Computed values

| Crystal | System | Method | Remark | Excess stress per face along the cell's 5.18 Å edge (positive if tensile) [N/m] | Excess stress per face perpendicular to the cell's 5.18 Å edge (positive if tensile) [N/m] | Magnitude of the shear excess stress per face along the cell's 5.18 Å edge [N/m] |
|---|---|---|---|---|---|---|
| a free-standing (100) film of 8 cation layers cut from tetragonal (P42/nmc) Hf0.5Zr0.5O2 | indexed on a 3.6 × 3.6 × 5.2 Å cell, Hf and Zr in alternate planes, bare | r2SCAN+rVV10 | not checked against measurements; the film left that phase as it relaxed, and what it became depends on the search | -7.04 | 9.75 | 0.07 |